Calculated properties

NdRhGe3 (I4mm)
functional: r²SCAN
remark: 4f moments left out
net spin moment: 0.00 μB/atom

CuInSeS (I212121)
functional: r2SCANh
net spin moment: 0.00 μB/atom

fcc Ir (Fm-3m)
functional: r²SCAN
net spin moment: 0.00 μB/atom

Mg2SiO4 (dimagnesium silicate) (Cmc2_1, no. 36)
functional: r²SCAN
net spin moment: 0.00 μB/atom

Ti2Ta5 (I4/mmm)
functional: r²SCAN
net spin moment: 0.00 μB/atom

SmCsSiS4 (P2_12_12_1, no. 19)
functional: r2SCAN+rVV10
remark: 4f moments left out
net spin moment: 0.00 μB/atom

Al4CdP4Se (R3m, no. 160)
functional: HSE06
net spin moment: 0.00 μB/atom

TaNb4C4 (C2/m)
functional: r2SCAN+rVV10
net spin moment: 0.00 μB/atom